First-principles data

Formula, Case, Method, Remark, Quadrupole coupling C_Q of ⁶⁷Zn [MHz], Field-gradient asymmetry η
amorphous Ga-Zn oxide (Ga:Zn = 1:2), "Zn atom (bonded to 4 O at 1.91 to 2.12 Å) (the higher in coupling of 2 such), defect-free, quenched sample 7", DFT-r2SCAN, such values missed their lab check; a learned potential made the glass, 25.5, 0.81